DFT results

DFT-r2SCAN predicts that Nb3Fe8Ni (R3m, No. 160) has a net magnetization of 1.36 Bohr magnetons per atom.